Calculated properties

| crystal | symmetry | system | method | remark | result | measured |
|---|---|---|---|---|---|---|
| FeS | P6<sub>3</sub>/mmc | - | LDA | doubtful | mean Fermi velocity 2.572 10⁵ m/s | - |
| MgZrCoRh | P-42m | in the unit cell of MgZrRuRh | r²SCAN | - | theoretical band gap 0.00 eV | - |
| Ca<sub>5</sub>Au<sub>4</sub>Mg | P4/mmm | - | LDA | - | density of states within about 0.2 eV of the Fermi level 0.690 states/eV per atom | - |
| CrS | P63/mmc | - | r2SCAN+SOC | not the ground state | density of states within about 0.2 eV of the Fermi level 0.412 states/eV per atom; largest spin moment on one atom 3.829 μB; largest orbital moment on one atom, in size 0.018 μB | CrS (C2/c): ordered moment 3.4 μB (for Cr, 77 K) |
| Pd<sub>6</sub>Cu | C2/m | - | PBEsol+DMFT | - | largest lasting moment of a d shell in the paramagnet 0.110 μB; largest instantaneous moment of a d shell 0.707 μB; mass enhancement of the quasiparticles 1.204 | - |
| TaPt<sub>2</sub>Ni | I4/mmm | - | EAM (force field) | doubtful: it relaxed to a cell whose proportions differ from the given one's by over 8% | elastic Debye temperature 229.6 K | - |
| Sr3Bi2Se4Te2 | R-3m | - | r2SCAN+D3(BJ) | - | volume 31.7 Å³ per atom | - |
| MoAu<sub>3</sub>Te<sub>4</sub> | P-43m | - | MACE-MPA-0 (machine-learned potential) | - | shear modulus (Hill average) 7.72 GPa; Young's modulus (Hill average) 20.60 GPa; elastic constant C11 28.04 GPa; elastic constant C12 16.87 GPa; elastic constant C44 9.60 GPa; Poisson's ratio (Hill average) 0.333 | - |